First-principles data

Within vdW-DF3-opt1, a (001)-oriented film of Pd2Al (thickness of about 15 Å, with substitution of the outermost Pd by Ag) (remark: doubtful) is found to have a density of states within about 0.2 eV of the Fermi energy of 0.364 states/eV per atom.
Within DFT-r2SCAN, ZrNi2Ge3 (001) [I4/mmm, No. 139] (11.9 Å thick film) is found to have a density of states within about 0.2 eV of the Fermi energy of 0.598 states/eV per atom.